First-principles data

Formula, Symmetry, System, Method, Calculated band-gap energy [eV]
V3HfCN3, Amm2, on the lattice of HfNb3CN3, HISS, 0.00